{"compound": "Ru(0001) (clean surface)", "system": "reaction [C4H7O2]* + Hf(NMe2)4 → NMe2* + [C4H7O2]Hf(NMe2)3* (Hf(NMe2)4 = tetrakis(dimethylamido)hafnium) at a full inhibitor layer of butanoic acid (bound by nPrCOOH → C4H7O2* + ½ H2; 6.3 per nm²), less one molecule per cell,, supercell area 1.57 nm², p_gas = 10 Pa", "method": "transition-state theory on optB88-vdW//r2SCAN+rVV10", "remark": "not checked against measurements; from a constrained structure, not a true saddle; the final products' energy is unknown; with estimated vibrations", "log10 of the net rate per site in s⁻¹, ignoring competing reactions (150 °C)": -68.4, "log10 of the net rate per site in s⁻¹, ignoring competing reactions (250 °C)": -56.6, "log10 of the net rate per site in s⁻¹, ignoring competing reactions (350 °C)": -48.6}
{"compound": "amorphous Al2O3 with 7.2 OH/nm²", "system": "reaction O-H* + Ru(tmm)(CO)3 → O-Ru(CO)3(tmm·H)* (Ru(tmm)(CO)3 = tricarbonyl(trimethylenemethane)ruthenium) at a full inhibitor layer of acetylacetone (enol) (bound by Hacac + OH* → C5H7O2* + H2O; 3.6 per nm²), less one molecule per cell,, supercell area 1.11 nm², p_gas = 10 Pa", "method": "transition-state theory on optB88-vdW//r2SCAN+rVV10", "remark": "not checked against measurements; an unconfirmed saddle; one patch of a glass that a learned potential made; the product can fall back, so it assumes a further step that takes 1 s; the slab has a lower form; with estimated vibrations", "log10 of the net rate per site in s⁻¹, ignoring competing reactions (150 °C)": -16.2, "log10 of the net rate per site in s⁻¹, ignoring competing reactions (250 °C)": -15.8, "log10 of the net rate per site in s⁻¹, ignoring competing reactions (350 °C)": -15.5}
{"compound": "amorphous SiO2 with 4.1 OH/nm²", "system": "reaction O-H* + Ru(acac)2(CO)2 → O-Ru(acac)(CO)2* + Hacac (Ru(acac)2(CO)2 = bis(acetylacetonato)dicarbonylruthenium) at a full inhibitor layer of (dimethylamino)trimethylsilane (bound by SiMe3(NMe2) + H* → SiC3H9* + C2H7N; 2.8 per nm²), less one molecule per cell,, supercell area 1.45 nm², p_gas = 10 Pa", "method": "transition-state theory on HSE06-D3(BJ)//r2SCAN+rVV10", "remark": "not checked against measurements; crowded by its periodic images; from a constrained structure, not a true saddle; one patch of a glass that a learned potential made; the slab has a lower form; the top may be a constrained point on the way into the layer; with estimated vibrations", "log10 of the net rate per site in s⁻¹, ignoring competing reactions (150 °C)": -14.7, "log10 of the net rate per site in s⁻¹, ignoring competing reactions (250 °C)": -12.7, "log10 of the net rate per site in s⁻¹, ignoring competing reactions (350 °C)": -11.2}
{"compound": "W(110) (clean surface)", "system": "reaction Hthd → thd* + H* (by O-H scission; Hthd = 2,2,6,6-tetramethyl-3,5-heptanedione (enol)), supercell area 1.48 nm², p_gas = 10 Pa", "method": "transition-state theory on rev-vdW-DF2//r2SCAN+rVV10", "remark": "this method missed its lab check on sticking probabilities; with estimated vibrations", "log10 of the net rate per site in s⁻¹, ignoring competing reactions (150 °C)": 3.4, "log10 of the net rate per site in s⁻¹, ignoring competing reactions (250 °C)": 4.2, "log10 of the net rate per site in s⁻¹, ignoring competing reactions (350 °C)": 4.2, "log10 of the net rate per site in s⁻¹, ignoring competing reactions (450 °C)": 4.2}
{"compound": "bare Mo(110)", "system": "reaction [CH3S]* + Mo(CO)6 → [CH3S]Mo(CO)5* + CO at a full inhibitor layer of methanethiol (bound by MeSH → CH3S* + ½ H2; 7.8 per nm²), 1.54 nm² cell, gas at 10 Pa", "method": "transition-state theory on rev-vdW-DF2//r2SCAN+rVV10", "remark": "not checked against measurements; a product has no bond to the surface, and might desorb; from a constrained structure, not a true saddle; with estimated vibrations", "log10 of the net rate per site in s⁻¹, ignoring competing reactions (150 °C)": -24.3, "log10 of the net rate per site in s⁻¹, ignoring competing reactions (250 °C)": -20.4, "log10 of the net rate per site in s⁻¹, ignoring competing reactions (350 °C)": -17.7}
{"compound": "amorphous Si3N4 with 4.3 NH2 and 4.3 NH per nm²", "system": "reaction N-H* + Mo(NMe2)4 → N-Mo(NMe2)3* + HNMe2 (Mo(NMe2)4 = tetrakis(dimethylamido)molybdenum) at a full inhibitor layer of acetic acid (bound by AcOH + NH2* → C2H3O2* + NH3; 4.3 per nm²), 1.16 nm² cell, gas at 10 Pa", "method": "transition-state theory on rev-vdW-DF2//r2SCAN+rVV10", "remark": "not checked against measurements; its edge-sharing tetrahedra may be unusually reactive; its electronic state is in doubt; one patch of a glass that a learned potential made; the slab has a lower form; with estimated vibrations", "log10 of the net rate per site in s⁻¹, ignoring competing reactions (150 °C)": -19.7, "log10 of the net rate per site in s⁻¹, ignoring competing reactions (250 °C)": -16.5, "log10 of the net rate per site in s⁻¹, ignoring competing reactions (350 °C)": -14.3}
{"compound": "clean (100) surface of TiN", "system": "reaction BuCCH → C6H10* (in which its C bonds to the surface's N; BuCCH = 1-hexyne), supercell area 1.16 nm², p_gas = 10 Pa", "method": "transition-state theory on optB88-vdW//r2SCAN+rVV10", "remark": "r2SCAN+rVV10 missed its lab check on sticking probabilities; the product can fall back, so it assumes a further step that takes 1 s; with estimated vibrations", "log10 of the net rate per site in s⁻¹, ignoring competing reactions (150 °C)": -3.1, "log10 of the net rate per site in s⁻¹, ignoring competing reactions (250 °C)": -5.2, "log10 of the net rate per site in s⁻¹, ignoring competing reactions (350 °C)": -6.5, "log10 of the net rate per site in s⁻¹, ignoring competing reactions (450 °C)": -7.5}
{"compound": "amorphous HfO2 with 6.7 OH/nm²", "system": "reaction O-H* + HfCp2Cl2 → O-Hf(C5H5)2Cl* + HCl (HfCp2Cl2 = dichlorobis(cyclopentadienyl)hafnium) at a full inhibitor layer of butanethiol (bound by BuSH + OH* → C4H9S* + H2O; 3.3 per nm²), supercell area 1.19 nm², p_gas = 10 Pa", "method": "transition-state theory on r2SCAN+rVV10", "remark": "not checked against measurements; a surface atom is drawn up, over an unknown barrier; from a constrained structure, not a true saddle; one patch of a glass that a learned potential made; the products lie above the transition state; the top may be a constrained point on the way into the layer; with estimated vibrations", "log10 of the net rate per site in s⁻¹, ignoring competing reactions (150 °C)": -13.7, "log10 of the net rate per site in s⁻¹, ignoring competing reactions (250 °C)": -11.2, "log10 of the net rate per site in s⁻¹, ignoring competing reactions (350 °C)": -9.7}
{"compound": "hydroxylated m-ZrO2(-111) with 4.5 bridging OH/nm²", "system": "reaction C6H11* + H2 → C6H12 + H* at a full inhibitor layer of 3-hexyne (bound by hexyne + H* → C6H11*; 3.0 per nm²), supercell area 1.33 nm², p_gas = 10 Pa", "method": "transition-state theory on rev-vdW-DF2//r2SCAN+rVV10", "remark": "r2SCAN+rVV10 missed its lab check on layers' densities and losses; the adsorbed and transition states count from slightly different forms of the surface; the reference surface relaxed to a lower form; with estimated vibrations", "log10 of the net rate per site in s⁻¹, ignoring competing reactions (150 °C)": -29.6, "log10 of the net rate per site in s⁻¹, ignoring competing reactions (250 °C)": -23.5, "log10 of the net rate per site in s⁻¹, ignoring competing reactions (350 °C)": -19.4, "log10 of the net rate per site in s⁻¹, ignoring competing reactions (450 °C)": -16.5}
{"compound": "Pt(111) (clean surface)", "system": "reaction Hf(NMe2)4 → Hf(NMe2)3* + NMe2* (Hf(NMe2)4 = tetrakis(dimethylamido)hafnium) at a full inhibitor layer of butanethiol (bound by BuSH → C4H9S* + ½ H2; 5.4 per nm²), less one molecule per cell,, supercell area 1.67 nm², p_gas = 10 Pa", "method": "transition-state theory on rev-vdW-DF2//r2SCAN+rVV10", "remark": "not checked against measurements; a surface atom is drawn up, over an unknown barrier; an unconfirmed saddle; the inhibitors move aside, over an unknown barrier; the product can fall back, so it assumes a further step that takes 1 s; with estimated vibrations", "log10 of the net rate per site in s⁻¹, ignoring competing reactions (150 °C)": -40.0, "log10 of the net rate per site in s⁻¹, ignoring competing reactions (250 °C)": -35.9, "log10 of the net rate per site in s⁻¹, ignoring competing reactions (350 °C)": -33.0}